| formula | case | theory | remark | intrinsic-atomic-orbital (IAO) charge of Zr (ground state) [e] |
|---|---|---|---|---|
| orthorhombic Hf0.5Zr0.5O2(100) on amorphous SiO2 | Zr atom (bonded to 6 O at 1.99 to 2.26 Å; 2.1 Å from the defect's centre; 4.1 Å into the orthorhombic Hf0.5Zr0.5O2 from the interface) at an O vacancy (charge 0; 5.9 Å into the orthorhombic Hf0.5Zr0.5O2 from the interface) in a stack | HSE06 | one small model of the interface; the alloy is an ordered stand-in | 1.37 |